DFT results

TiRhZn in P-3m1, Hf substituting for Ti, 1 in 12 by DFT-r2SCAN → lattice parameter along the a axis 4.377 Å, c lattice constant 5.269 Å, mean dopant-site bond length (CN = 14) 2.895 Å, atomic volume change ΔΩ/Ω0 1.100 %
VPd3 intermetallic, (111)-oriented film, ~11 Å thick by DFT-PBEsol → lattice parameter along the a axis 5.428 Å, nearest-neighbor distance averaged over all atoms 2.612 Å, vertical height h between the lowest and highest atoms 8.857 Å
ordered GaP0.5As0.5 in P4/mmm by DFT-PBEsol → lattice parameter along the a axis 3.684 Å, c lattice constant 5.187 Å, crystal density 5.788 g/cm3, nearest-neighbor distance averaged over all atoms 2.593 Å, average distance from Ga to its 6 nearest neighbors 2.601 Å
ordered Zr0.875Ti0.125N in P4/mmm by DFT-r2SCAN → lattice parameter along the a axis 6.434 Å, c lattice constant 4.554 Å